| formula | case | functional | remark | Al 2p3/2 binding energy shift relative to the substrate peak [eV] |
|---|---|---|---|---|
| bare α-Al2O3(0001) | surface Al atom (bonded to 3 O, and to Cl of the adsorbate; 0.5 Å above the adsorbate-free surface's top heavy atom) beside reacted Si2Cl6 (split into Cl5Si2 (on Al and O) and Cl (on Al)), coverage 0.73 per nm² | PBEsol ΔSCF on r²SCAN+rVV10 geometries | its lab check passed, but had no case like this; other products may be lower | 0.18 |